Simulation summary

Formula, Space group, Case, Method, Result
FrCs3H4O4, No. 1, "P1 site ordering, fraction of unlike pairs = 45%", DFT (PBEsol), energy relative to the P1 ordering with 50% unlike pairs -0.041 meV atom⁻¹
CClN, No. 129, -, DFT-LDA, elastic stiffness constant C11 10.51 GPa; elastic stiffness constant C12 12.10 GPa; elastic stiffness constant C13 4.19 GPa; elastic stiffness constant C33 94.97 GPa; elastic stiffness constant C44 5.68 GPa